* reaction Rh(acac)(cod)* + O* → Rh(cyclo[CH2CH2CHCHCH2CHCHCH])(acac)* + OH* on Rh(111) precovered with 7.6 O per nm², 1.57 nm² cell, acac: acetylacetonate, cod: 1,5-cyclooctadiene: optB88-vdW//rev-vdW-DF2 (remark: the same calculation in rev-vdW-DF2 missed its lab check on clean surfaces' barriers; the layer rearranges into a higher form than its reference, and a lower one may exist; the layer has a lower arrangement that the search missed; the search may have missed a lower arrangement of the layer) activation barrier from the separately adsorbed reactants 1.91 eV
* reaction Ir(EtCp)(chd)* + O* → Ir(chd)* + cyclo[C(CH2CH3)(O)CHCHCHCH]* on Ir(211) precovered with 7.7 O per nm², 1.82 nm² cell, chd: 1,3-cyclohexadiene: rev-vdW-DF2 (remark: this method missed its lab check on clean surfaces' barriers; an adsorbate's ring lies on the surface, and has nearly left its metal; the path may rise further; only an estimate, as no saddle converged) activation barrier from the separately adsorbed reactants 2.62 eV
* the reaction MoO2Br2* + Al* → MoO2Br* + AlBr* on Mo(110) precovered with 14.3 Al per nm², 1.12 nm² cell: rev-vdW-DF2 (remark: this method missed its lab check on clean surfaces' barriers; an adsorbed state may be short-lived; it may split as it lands) activation barrier from the separately adsorbed reactants 0.50 eV